Simulation summary

[PBEsol] HfMoN (space group P3m1): B0 = 242 GPa